DFT results

Within GGA-PBEsol, SrScAgTe3 (space group P21/m) is found to have a ΔHf of -1.13 eV per atom.
Within MACE-MPA-0 (machine-learned potential), CaSnNb2O8 (space group I-4m2) is found to have a ΔHf of -2.43 eV per atom.